[DFT-PBEsol] GaN, layered hexagonal, buckling suppressed by constraint, cation-site dopants Ca (16.7%) and Si (16.7%), zero stress, one Ga32Ca8Si8N48 special quasirandom structure (SQS) (remark: not checked against measurements): energy relative to the wurtzite phase = 379.1 meV per formula unit
[HSE06 on r2SCAN+rVV10 geometries] zinc blende GaN with Sc on 12.5% of the cation sites, stress-free, one quasi-random Ga42Sc6N48 cell (remark: not checked against measurements): energy relative to the wurtzite phase = 34.0 meV per formula unit
[DFT (r2SCAN)] rs-Al0.67Sc0.33N with 16.7 cation% In, zero stress, one Al24Sc16In8N48 special quasirandom structure (SQS) (remark: the same calculation in r2SCAN+rVV10 missed its lab check): energy relative to the wurtzite phase = 214.0 meV per formula unit
[DFT (r2SCAN)] layered hexagonal (held flat) AlN with Zn on 18.8% of the cation sites and compensating vacancies on 6.25% of the N sites, stress-free, one quasi-random Al39Zn9N45 cell (remark: not checked against measurements): energy relative to the wurtzite phase = 179.6 meV per formula unit
[DFT (LDA)] Mg-Ti codoped zincblende AlN with 16.7% and 16.7% of the cations replaced, respectively, zero stress, one Al32Mg8Ti8N48 special quasirandom structure (SQS) (remark: not checked against measurements): energy relative to the wurtzite phase = 45.1 meV per formula unit
[HSE06 on r2SCAN+rVV10 geometries] planar-constrained hexagonal h-AlN doped with Hf on 18.8% of cation sites and charge-balanced by 6.25% cation vacancies, zero stress, one Al36Hf9N48 special quasirandom structure (SQS) (remark: not checked against measurements): energy relative to the wurtzite phase = 87.3 meV per formula unit
[DFT (r2SCAN)] rs-Al0.67Sc0.33N with 2.08 cation% La, zero stress, one Al31Sc16LaN48 special quasirandom structure (SQS) (remark: the same calculation in r2SCAN+rVV10 missed its lab check): energy relative to the wurtzite phase = 202.6 meV per formula unit
[r2SCAN+rVV10] zincblende Al0.67Sc0.33N with 4.17% La cation substitution, zero stress, one Al30Sc16La2N48 special quasirandom structure (SQS) (remark: not checked against measurements): energy relative to the wurtzite phase = 121.8 meV per formula unit
[HSE06 on r2SCAN+rVV10 geometries] rs-Al0.67Sc0.33N with 8.33 cation% Gd, zero stress, one Al28Sc16Gd4N48 special quasirandom structure (SQS) (remark: the same calculation in r2SCAN+rVV10 missed its lab check): energy relative to the wurtzite phase = 173.6 meV per formula unit
[DFT (LDA)] layered hexagonal (held flat) ZnO with Cd on 25% of the cation sites, stress-free, one quasi-random Zn36Cd12O48 cell (remark: not checked against measurements): energy relative to the wurtzite phase = 108.9 meV per formula unit
[HSE06 on r2SCAN+rVV10 geometries] zinc blende GaN with Zn on 33.3% of the cation sites and Nb on 16.7% of the cation sites, stress-free, one quasi-random Ga24Zn16Nb8N48 cell (remark: not checked against measurements): energy relative to the wurtzite phase = 37.4 meV per formula unit
[DFT (LDA)] zincblende ZnO with 8.33% Be cation substitution, zero stress, one Zn44Be4O48 special quasirandom structure (SQS) (remark: not checked against measurements): energy relative to the wurtzite phase = 11.3 meV per formula unit
[DFT (r2SCAN)] rock-salt AlN co-doped with 12.5 at.% Zn and 12.5 at.% Ti (cation basis), zero stress, one Al36Zn6Ti6N48 special quasirandom structure (SQS) (remark: the same calculation in r2SCAN+rVV10 missed its lab check): energy relative to the wurtzite phase = 290.7 meV per formula unit
[DFT-PBEsol] zinc blende GaN with substitutional O on 6.25% of anions, charge-compensated by cation vacancies on 2.08% of the cation sublattice, Ga47N45O3 cell at its equilibrium lattice parameters (remark: not checked against measurements): energy relative to the wurtzite phase = 13.9 meV per formula unit
[r2SCAN+rVV10] rock salt AlN with Mg on 2.08% of the cation sites and O on 2.08% of the anion sites, stress-free, one quasi-random Al47MgN47O cell (remark: this method missed its lab check): energy relative to the wurtzite phase = 288.7 meV per formula unit
[r2SCAN+rVV10] zinc-blende AlN co-doped with 4.17% Ti on the cation sublattice and 4.17% C on the anion sublattice, zero stress, one Al46Ti2C2N46 special quasirandom structure (SQS) (remark: not checked against measurements): energy relative to the wurtzite phase = 50.1 meV per formula unit
[DFT (r2SCAN)] rock salt Al0.67Sc0.33N with Be on 4.17% of the cation sites and O on 4.17% of the anion sites, stress-free, one quasi-random Al30Sc16Be2N46O2 cell (remark: the same calculation in r2SCAN+rVV10 missed its lab check): energy relative to the wurtzite phase = 159.0 meV per formula unit
[DFT (LDA)] rs-AlN with 8.33 cation% La, zero stress, one Al44La4N48 special quasirandom structure (SQS) (remark: the same calculation in r2SCAN+rVV10 missed its lab check): energy relative to the wurtzite phase = 378.2 meV per formula unit
[DFT-PBEsol] rock-salt AlN co-doped with 12.5 at.% Mg and 12.5 at.% Zr (cation basis), zero stress, one Al36Mg6Zr6N48 special quasirandom structure (SQS) (remark: the same calculation in r2SCAN+rVV10 missed its lab check): energy relative to the wurtzite phase = 89.5 meV per formula unit
[DFT (LDA)] zinc blende ZnO with Sr on 25% of the cation sites, stress-free, one quasi-random Zn36Sr12O48 cell (remark: not checked against measurements): energy relative to the wurtzite phase = 44.1 meV per formula unit
[DFT-PBEsol] zinc blende GaN with Sr on 25% of the cation sites and Sn on 25% of the cation sites, stress-free, one quasi-random Ga24Sr12Sn12N48 cell (remark: not checked against measurements; a structure has almost no gap, so the k-mesh may be too coarse): energy relative to the wurtzite phase = 64.5 meV per formula unit
[DFT-PBEsol] zinc-blende AlN co-doped with 4.17% Hf on the cation sublattice and 4.17% C on the anion sublattice, zero stress, one Al46Hf2C2N46 special quasirandom structure (SQS) (remark: not checked against measurements): energy relative to the wurtzite phase = 54.2 meV per formula unit
[DFT (r2SCAN)] rs-ZnO with 4.17 cation% Ca, zero stress, one Zn46Ca2O48 special quasirandom structure (SQS) (remark: the same calculation in r2SCAN+rVV10 missed its lab check): energy relative to the wurtzite phase = 185.4 meV per formula unit
[DFT-PBEsol] rock salt GaN with Zn on 12.5% of the cation sites and Zr on 12.5% of the cation sites, stress-free, one quasi-random Ga36Zn6Zr6N48 cell (remark: the same calculation in r2SCAN+rVV10 missed its lab check): energy relative to the wurtzite phase = 566.0 meV per formula unit
[DFT-PBEsol] zinc blende ZnO with Na on 16.7% of the cation sites and Al on 16.7% of the cation sites, stress-free, one quasi-random Zn32Na8Al8O48 cell (remark: not checked against measurements): energy relative to the wurtzite phase = 0.3 meV per formula unit
[HSE06 on r2SCAN+rVV10 geometries] halite-structured Al0.75Sc0.25N with a cation-site Be occupancy of 12.5% and compensating nitrogen vacancies making up 4.17% of the N sublattice, zero stress, one Al30Sc12Be6N46 special quasirandom structure (SQS) (remark: the same calculation in r2SCAN+rVV10 missed its lab check): energy relative to the wurtzite phase = 129.6 meV per formula unit
[DFT (LDA)] layered hexagonal Ga0.75Sc0.25N alloyed with Gd (4.17% of the cation sublattice), flat layers imposed, zero stress, one Ga34Sc12Gd2N48 special quasirandom structure (SQS) (remark: not checked against measurements): energy relative to the wurtzite phase = 230.4 meV per formula unit
[DFT (r2SCAN)] GaN, layered hexagonal, buckling suppressed by constraint, cation-site dopants Li (8.33%) and Nb (8.33%), zero stress, one Ga40Li4Nb4N48 special quasirandom structure (SQS) (remark: not checked against measurements): energy relative to the wurtzite phase = 271.7 meV per formula unit
[DFT (r2SCAN)] rock salt AlN with Cr on 33.3% of the cation sites, stress-free, one quasi-random Al32Cr16N48 cell (remark: the same calculation in r2SCAN+rVV10 missed its lab check; a structure has almost no gap, so the k-mesh may be too coarse; an electronic state is unsure; sensitive to the k-mesh or electronic state): energy relative to the wurtzite phase = -85.2 meV per formula unit
[DFT (r2SCAN)] zinc blende Al0.75Sc0.25N with Y on 8.33% of the cation sites, stress-free, one quasi-random Al32Sc12Y4N48 cell (remark: not checked against measurements): energy relative to the wurtzite phase = 118.1 meV per formula unit
[DFT-PBEsol] layered hexagonal Al0.75Sc0.25N alloyed with La (2.08% of the cation sublattice), flat layers imposed, zero stress, one Al35Sc12LaN48 special quasirandom structure (SQS) (remark: not checked against measurements): energy relative to the wurtzite phase = 100.6 meV per formula unit
[r2SCAN+rVV10] zincblende GaN with 25% In cation substitution, zero stress, one Ga36In12N48 special quasirandom structure (SQS) (remark: not checked against measurements): energy relative to the wurtzite phase = 19.2 meV per formula unit